Calculated properties

Q: What does transition-state theory on ωB97M-V//r2SCAN+rVV10 give for the reaction SiH2Cl* + H* → SiH2* + HCl(g) (elimination from an adsorbed fragment; the group's Cl leaves with the other site's H, and its Si atom bonds to that site) at neighbouring atoms of two dimers in one row (Si-SiH2Cl and Si-H) on otherwise hydrogen-terminated Si(001) 2x1 surface (2.36 nm² cell) (remark: not checked against measurements)?
A: The lg(k/s⁻¹), path start → TS, at 400 °C is -10.2, the lg(k/s⁻¹), path start → TS, at 600 °C is -4.8, the lg(k/s⁻¹), path start → TS, at 800 °C is -1.4 and the lg(k/s⁻¹), path start → TS, at 1000 °C is 1.0.